PET-OMat-S (machine-learned potential) gives trigonal ErSc3In2N6 in P3m1 a volume of 12 Å³/atom.

rev-vdW-DF2 predicts that monoclinic ZrSnTe4 in P2/m has a volume of 33 Å³/atom.

optPBE-vdW predicts that orthorhombic Zr3MoRu2Si3 in Amm2 has a volume of 16 Å³/atom.

rVV10 gives monoclinic C3BrN in P21/m (remark: doubtful: it relaxed to a cell whose proportions differ from the given one's by over 8%) a volume of 18 Å³/atom.

r2SCAN meta-GGA gives monoclinic IrSbP in P21/c (+1.5% (001) biaxial strain) a volume of 19 Å³/atom.

DFT (PBEsol) gives tetragonal ZrCuAg2 in I-4m2 a volume of 17 Å³/atom.

AM05 predicts that tetragonal CdSn3Se4 in P4/mmm has a volume of 25 Å³/atom.

HISS predicts that tetragonal Ta5NbIr2Ni4 in I4/mmm has a volume of 15 Å³/atom.